formula; space group; case; theory; volume [Å³/atom]
ordered Ge0.875Si0.125; P3m1, no. 156; +3% biaxial strain in the (0001) plane; Tersoff (force field); 23.4